An O atom (bonded to 4 In; 3.09 Å from the defect) at an O vacancy (charge +2; the missing O was bonded to 3 In; nearest metals In at 2.5 Å, In at 2.9 Å, In at 3.2 Å, In at 3.6 Å and In at 3.8 Å) in amorphous In2O3 was studied in r2SCAN (remark: not checked against measurements; a learned potential made the glass; includes a lasting rearrangement of the glass; without the cell's charged background, about 0.2 eV higher per unit of positive charge; with the core hole its sign may differ), where its initial-state O 1s core-level shift (CLS) from the mean O binding energy in the defect-free film equals 0.19 eV and its O 1s binding energy shift without final-state effects, relative to the same atom in the absence of the defect equals 0.14 eV.

The reaction Ru(tmm)(CO)3 → Ru(tmm)(CO)2* + CO (Ru(tmm)(CO)3 = tricarbonyl(trimethylenemethane)ruthenium) at a full inhibitor layer of (dimethylamino)trimethylsilane (bound by SiMe3(NMe2) + H* → SiC3H9* + C2H7N; 3.0 per nm²), less one molecule per cell, on hydroxylated monoclinic ZrO2(-111), with 4.5 bridging OH per nm² (1.33 nm² cell, gas at 10 Pa) was studied in transition-state theory on HSE06-D3(BJ)//r²SCAN+rVV10 (remark: not checked against measurements; an unconfirmed saddle; with estimated vibrations), where its lg(r_net / s⁻¹) per site, competing pathways excluded, T = 150 °C equals -13.4, its lg(r_net / s⁻¹) per site, competing pathways excluded, T = 250 °C equals -11.0 and its lg(r_net / s⁻¹) per site, competing pathways excluded, T = 350 °C equals -9.3.